Calculated properties

(010) In5P2As2Sb surface (#8), 6.5 Å film | r2SCAN+SOC (remark: doubtful: it includes the strain energy of another functional's geometry) | E_surf: 0.61 J/m^2
MgSc2Au4In (R-3m), (11-20) surface, 11.7 Å film | PBEsol | E_surf: 1.16 J/m^2
(110) CrV surface (#74), 4.7 Å film | r²SCAN | E_surf: 3.36 J/m^2
(100) Zn4CdSeTe4 surface (#44), 4.3 Å film | r2SCAN+D3(BJ) | E_surf: 0.38 J/m^2
Sc2Zn (Pnma), (100) surface, 9.2 Å film | PBEsol | E_surf: 1.60 J/m^2
(100) ZnMgSr surface (#129), 9.0 Å film | MACE-MPA-0 (machine-learned potential) | E_surf: 0.58 J/m^2
(11-20) InAuSc surface (#187), 9.3 Å film | r2SCAN+SOC (remark: doubtful: it includes the strain energy of another functional's geometry) | E_surf: 1.24 J/m^2
Ti2NbCN2 (I4mm), (100) surface, 7.6 Å film | HSE06 (remark: doubtful: it includes the strain energy of another functional's geometry) | E_surf: 3.05 J/m^2
(100) SnCd2SiAs4 surface (#82), 6.0 Å film | r²SCAN | E_surf: 0.63 J/m^2
(010) NiSiSe surface (#29), 11.4 Å film | BEEF-vdW (remark: doubtful: it includes the strain energy of another functional's geometry) | E_surf: 0.53 J/m^2
(100) CoLaGe3 surface (#107), 6.5 Å film | MACE-MPA-0 (machine-learned potential) | E_surf: 1.02 J/m^2
(11-20) InCdSbS surface (#160), 4.4 Å film | TM (remark: doubtful: it includes the strain energy of another functional's geometry) | E_surf: 0.33 J/m^2
CdZn2SeTe2 (I-4m2), (100) surface, 4.3 Å film | HSE06 | E_surf: 0.20 J/m^2
(001) TaTiGe surface (#139), 7.1 Å film | r2SCAN+SOC | E_surf: 1.46 J/m^2
(100) Al2Au8Mg surface (#12), 13.8 Å film | PBEsol | E_surf: 1.13 J/m^2
(001) Ni2Cr surface (#139), 10.7 Å film | r²SCAN | E_surf: 2.50 J/m^2
(101) Fe2NdSi2 surface (#139), 7.3 Å film | PET-OMat-S (machine-learned potential) | E_surf: 1.91 J/m^2
(110) IrNbTaTi surface (#216), 8.9 Å film | SevenNet-0 (machine-learned potential) | E_surf: 1.99 J/m^2
(001) PdTiSi surface (#62), 14.7 Å film | SCAN+rVV10 (remark: doubtful: it includes the strain energy of another functional's geometry) | E_surf: 2.66 J/m^2
(110) AuCsC2 surface (#123), 10.0 Å film | PBEsol | E_surf: 0.12 J/m^2
BaPd2Ga (R-3m), (11-20) surface, 4.4 Å film | HSE06 (remark: doubtful: it includes the strain energy of another functional's geometry) | E_surf: 0.83 J/m^2
Ti5Co (P63/mmc), (10-10) surface, 4.7 Å film | WC (remark: doubtful: it includes the strain energy of another functional's geometry) | E_surf: 2.06 J/m^2
Mn3Pt (Pm-3m), (111) surface, 8.3 Å film | PBEsol (remark: doubtful) | E_surf: 2.44 J/m^2
Hf2Nb3TiC6 (C2/m), (100) surface, 14.3 Å film | r2SCAN+SOC (remark: doubtful: it includes the strain energy of another functional's geometry) | E_surf: 3.55 J/m^2
(100) Ga2Co surface (#139), 5.9 Å film | WC (remark: doubtful: it includes the strain energy of another functional's geometry) | E_surf: 1.51 J/m^2
(0001) PtFe3 surface (#194), 14.9 Å film | SevenNet-0 (machine-learned potential) | E_surf: 1.39 J/m^2
(100) CoRuCaSi2 surface (#119), 8.0 Å film | HSEsol (remark: doubtful: it includes the strain energy of another functional's geometry) | E_surf: 2.19 J/m^2
(100) AgAuZr2 surface (#139), 4.2 Å film | PET-MAD-S 1.6 (machine-learned potential) | E_surf: 1.51 J/m^2
(10-10) Pd2PtY3Mg3 surface (#189), 19.0 Å film | MS-PBEl (remark: doubtful: it includes the strain energy of another functional's geometry) | E_surf: 1.18 J/m^2
(100) Ga2Ca2Sr surface (#139), 12.1 Å film | HSE06 (remark: doubtful: it includes the strain energy of another functional's geometry) | E_surf: 0.54 J/m^2
Ti4GaGeN2 (P-6m2), (11-20) surface, 4.5 Å film | vdW-DF3-opt1 (remark: doubtful: it includes the strain energy of another functional's geometry) | E_surf: 2.28 J/m^2
(001) Rh4YGe2 surface (#136), 5.8 Å film | PBEsol | E_surf: 2.18 J/m^2